Calculated properties

crystal; space group; system; theory; surface energy [J/m²]
CuB₄O₇(110) surface; Cmcm, orthorhombic; BO-terminated, with 3 O beneath; r2SCAN; 0.4
Ba2MgGe2O7; P-421m; (001) surface, ending in 2 Ba over 2 O; r2SCAN; 0.9
In3AlAs4; P-43m; (100) surface, ending in half a plane of In over 2 As; r2SCAN+rVV10; 0.9
Pd₂Se₃(010) surface; Cmcm, orthorhombic; terminated by 2 Se, with Se beneath; r2SCAN+rVV10; 0.2
Y₂Mo₄O₁₅(100) surface; P2₁/c, monoclinic; terminated by half a layer of O, with O and MoO beneath; r2SCAN; 0.4
YAsS; Pnma; (100) surface, ending in S over Y; r2SCAN; 0.6
SrFe3(PO4)3; Imma; (011) surface, ending in Sr over 2 O, half a plane of Fe, O and 2 P; r2SCAN+U; 0.9
AuNb₄P₂S₂₀(100) surface; C2/c, monoclinic; terminated by 3 S, with S beneath; r2SCAN+rVV10; 0.1